CaGeSe2 (space group R-3m) (temperature: 900, bands: hse06, carriers: holes, doping: 19) was studied in strained cells' stresses (r2SCAN+rVV10), where its input longitudinal modulus for the AMSET calculation equals 110 GPa.

Within strained cells' stresses (r2SCAN), Mg2PbGeP4 (space group I-4) is found to have an input longitudinal modulus for the AMSET calculation of 102 GPa.

Bi4Te3Se3 (space group R3m) was studied in strained cells' stresses (r2SCAN+D4), where its input longitudinal modulus for the AMSET calculation equals 52 GPa.

LiCaN (space group Pnma) was studied in strained cells' stresses (r2SCAN), where its input longitudinal modulus for the AMSET calculation equals 133 GPa.

Within strained cells' stresses (r2SCAN), Ba2InO3F (space group P4/nmm) is found to have an input longitudinal modulus for the AMSET calculation of 141 GPa.

Mo2SeS3 (space group P3m1) was studied in strained cells' stresses (r2SCAN+rVV10), where its input longitudinal modulus for the AMSET calculation equals 108 GPa.

Within strained cells' stresses (r2SCAN+rVV10), Sr3TaAs3O (space group Pnma) is found to have an input longitudinal modulus for the AMSET calculation of 81 GPa.

BaLaCuS3 (space group Pnma) was studied in strained cells' stresses (r2SCAN), where its input longitudinal modulus for the AMSET calculation equals 112 GPa.

Mg2GeSiP4 (space group I-4) was studied in strained cells' stresses (r2SCAN), where its input longitudinal modulus for the AMSET calculation equals 124 GPa.

rhombohedral Lu6MoO12 (space group R-3) (temperature: 900, bands: hse06, carriers: electrons, doping: 19) was studied in strained cells' stresses (r2SCAN), where its input longitudinal modulus for the AMSET calculation equals 261 GPa.

CaGeN2 (space group I-42d) was studied in strained cells' stresses (r2SCAN), where its input longitudinal modulus for the AMSET calculation equals 199 GPa.

PbSc2Te4 (space group C2/m) (temperature: 300, carriers: electrons, doping: 19) was studied in strained cells' stresses (r2SCAN+rVV10), where its input longitudinal modulus for the AMSET calculation equals 67 GPa.

Pb5Ti5O14 (space group P1) was studied in strained cells' stresses (r2SCAN+U), where its input longitudinal modulus for the AMSET calculation equals 102 GPa.

Within strained cells' stresses (r2SCAN+rVV10), Cd3Te2Se (space group Cc) (temperature: 600, bands: hse06, carriers: holes, doping: 19) is found to have an input longitudinal modulus for the AMSET calculation of 65 GPa.

MgHfN2 (space group I41/amd) was studied in strained cells' stresses (r2SCAN), where its input longitudinal modulus for the AMSET calculation equals 417 GPa.

Al4Bi3As (space group P-43m) was studied in strained cells' stresses (r2SCAN+rVV10), where its input longitudinal modulus for the AMSET calculation equals 91 GPa.